Computed values

* cesium potassium niobium oxide (CsKNb$_{2}$O$_{6}$) [#123]: GGA-PBE calculated bandgap 1.4 eV
* pre-perovskite PbTiO3 [I4/m]: r2SCANh calculated minimum direct band gap 3.514 eV
* MgGeP$_{2}$ (magnesium germanium phosphide) [#33]: GGA-PBEsol formation energy from the elements -0.3 eV per atom
* intermetallic SrGa$_{2}$In$_{2}$ [#44], ε$_{biax}$ = -2.4% in the (010) plane: GGA-PBEsol D(E) averaged from about 0.2 eV below to about 0.2 eV above E$_{F}$ 0.315 states/eV per atom